Simulation summary

r2SCAN gives orthorhombic GdY2Mg3ZnGa2 [Amm2] a field gradient Vzz (Gd) of 11.2 ×10²¹ V/m², a field gradient's asymmetry (Gd) of 0.97, a quadrupole coupling size (Gd) of 343 MHz, a highest NQR line (Gd) of 197 MHz, a field gradient Vzz (Y) of -5.64 ×10²¹ V/m² and a field gradient's asymmetry (Y) of 0.94. r²SCAN+rVV10 gives monoclinic SrCa2YSe4 [P2/m] a states at the Fermi level per eV per atom of its element (Sr 4d) of 0.27, a states at the Fermi level per eV per atom of its element (Ca 3d) of 0.25, a states at the Fermi level per eV per atom of its element (Y 4d) of 0.98 and a states at the Fermi level per eV per atom of its element (Se 4p) of 0.037.